Calculated properties

r2SCAN+rVV10 run on zinc blende indium(III) nitride finished: calculated HOMO-LUMO energy gap ΔEHL = 0.000 eV
r2SCAN+rVV10 run on antifluorite magnesium germanide in Fm-3m, rhenium-for-magnesium substitution (Re(Mg)), 1 in every 16 substituted (remark: doubtful: the moment doesn't fit the electron count, so bands are partly filled on this k-mesh) finished: calculated HOMO-LUMO energy gap ΔEHL = 0.000 eV
vdW-DF run on SnSi7Ge8 in P-42m, neutral silicon monovacancy (V(Si)) (site 4 of 4), supercell of 32 atoms finished: calculated HOMO-LUMO energy gap ΔEHL = 0.000 eV
rVV10 run on SnSb2Te4 in R-3m finished: calculated HOMO-LUMO energy gap ΔEHL = 0.107 eV
DFT-LDA run on Rb2GeCl4Br2 in I4/mmm, Se substituting for Cl, 1 in 16 finished: calculated HOMO-LUMO energy gap ΔEHL = 0.310 eV
vdW-DF2 run on HgGa2Po4 in I-42m, aluminum-for-gallium substitution (Al(Ga)), 1 in every 10 substituted finished: calculated HOMO-LUMO energy gap ΔEHL = 0.000 eV
optB88-vdW run on Pt3S4Te2 in C2/m, neutral tellurium monovacancy (V(Te)), supercell of 27 atoms finished: calculated HOMO-LUMO energy gap ΔEHL = 0.000 eV
AM05 run on ZrRh3B in Pm-3m, titanium-for-zirconium substitution (Ti(Zr)), 25% Ti doping finished: calculated HOMO-LUMO energy gap ΔEHL = 0.000 eV
r2SCAN meta-GGA run on Ta3Nb2VAs3P3 in C2 finished: calculated HOMO-LUMO energy gap ΔEHL = 0.000 eV
N12 run on plattnerite (lead(IV) oxide), carbon-for-oxygen substitution (C(O)), 12.5% C doping finished: calculated HOMO-LUMO energy gap ΔEHL = 0.000 eV
DSH run on calcium titanate-type magnesium aluminum oxide, gold-for-magnesium substitution (Au(Mg)), 1 in every 10 substituted finished: calculated HOMO-LUMO energy gap ΔEHL = 4.913 eV, total magnetic moment per cell = 1 μB, highest spin moment of any atom = 0.583 μB
DFT (PBEsol) run on Ge11Si in P-4m2, neutral germanium monovacancy (V(Ge)) (site 5 of 6), supercell of 48 atoms finished: calculated HOMO-LUMO energy gap ΔEHL = 0.000 eV